First-principles data

We ran r2SCAN meta-GGA on the 14 O atoms (those within 4 Å of the defect) at an O vacancy holding one H (charge +1; as H on metal; the missing O was bonded to 2 In and 1 Zn; nearest metals Zn at 2.1 Å, In at 2.1 Å, In at 2.1 Å, Ga at 3.0 Å and Zn at 3.5 Å) in a-InGaZnO4 obtained at a quenching rate of 3 K ps⁻¹ (remark: not checked against measurements; a learned potential made the glass; without the cell's charged background, about 0.2 eV higher per unit of positive charge) and found that its site-averaged initial-state O 1s CLBE shift relative to the same sites without the defect is 0.15 eV.